LiVOsSn intermetallic in No. 216 / HSE / cell volume per atom 15 Å^3/atom
PtIn5 intermetallic in No. 140 / r²SCAN / cell volume per atom 23 Å^3/atom